{"compound": "CrOCl", "space_group": "Pmmn", "method": "r2SCAN+rVV10", "magnetization M [μ_B/atom]": 1.00}
{"compound": "Hf2 Se1", "system": "thin (0001)-oriented layer, t ≈ 12 Å, outermost Hf atoms replaced with Ti", "method": "r2SCAN+SOC", "magnetization M [μ_B/atom]": 0.37}
{"compound": "Co1 Mn5", "space_group": "Cmmm", "method": "GGA-PBEsol", "remark": "doubtful", "magnetization M [μ_B/atom]": 0.01}
{"compound": "Co6 Ni1 Ti1", "space_group": "Fm-3m", "method": "OFR2", "remark": "doubtful", "magnetization M [μ_B/atom]": 1.06}
{"compound": "Al1 Fe2 Zn1", "space_group": "I-4m2", "system": "(100) facet, film thickness 7.2 Å", "method": "r²SCAN", "magnetization M [μ_B/atom]": 1.30}
{"compound": "Co1 Pd1", "system": "thin (0001)-oriented layer, roughly 8 Å in thickness, a {111} face of the cubic parent, outermost palladium substituted with silver", "method": "GGA-PBEsol", "magnetization M [μ_B/atom]": 0.86}
{"compound": "K2NaCrH6", "space_group": "Fm-3m", "method": "r²SCAN", "magnetization M [μ_B/atom]": 0.30}
{"compound": "Ti1 Zn3", "system": "thin (0001)-oriented layer, t ≈ 8 Å, outermost Zn atoms replaced with Cd", "method": "GGA-PBEsol", "magnetization M [μ_B/atom]": 0.18}
{"compound": "Cd1 F4 Ni1", "space_group": "Cmmm", "system": "(010) facet, film thickness 10.4 Å", "method": "GGA-PBEsol", "magnetization M [μ_B/atom]": 0.33}
{"compound": "Cu1 Ge2 O7 Sr2", "space_group": "P-421m", "system": "(100) facet, film thickness 12.4 Å", "method": "r2SCAN+D3(BJ)", "magnetization M [μ_B/atom]": 0.08}
{"compound": "CaLaCo4P4", "space_group": "P4/mmm", "system": "(101) surface, 7.1 Å film", "method": "GGA-PBEsol", "magnetization M [μ_B/atom]": 0.00}
{"compound": "Co4 Rh1 Ti5", "space_group": "P4/mmm", "system": "(101) facet, film thickness 11.5 Å", "method": "r²SCAN", "remark": "doubtful", "magnetization M [μ_B/atom]": 0.45}
{"compound": "Co1 Hf2 Ni6", "space_group": "C2/m", "system": "(001) facet, film thickness 17.8 Å", "method": "r²SCAN", "magnetization M [μ_B/atom]": 0.27}
{"compound": "S8 Sn1 Ta1 Ti1 V1", "space_group": "P2/m", "method": "r2SCAN+D3(BJ)", "magnetization M [μ_B/atom]": 0.16}
{"compound": "Hf3 Mn2 Pd1", "space_group": "P4/mmm", "system": "(110) facet, film thickness 6.7 Å", "method": "r²SCAN", "magnetization M [μ_B/atom]": 0.64}
{"compound": "B2 Fe2 Gd1", "space_group": "I4/mmm", "system": "(100) facet, film thickness 7.2 Å", "method": "r²SCAN", "magnetization M [μ_B/atom]": 2.07}